DFT results

## bare Si(100), with buckled dimers (p(2×2)), reaction MoO2Cl* → MoO2* + Cl* (further dissociation; following MoO2Cl2 → MoO2Cl* + Cl*; the grafted Mo is bonded to one Si of the surface), 1.18 nm² cell
r2SCAN+rVV10 results
remark: its electronic state is in doubt; other bonds change too; the saddle covers only part of the step
d(Cl–Si) at the TS (bond formed): 2.59 Å
d(Mo–Si) at the TS (bond formed): 4.57 Å
d(Mo–Cl) at the TS (bond cleaved): 2.64 Å
lower bound on the size of the imaginary frequency along the reaction coordinate at the TS: 126 cm⁻¹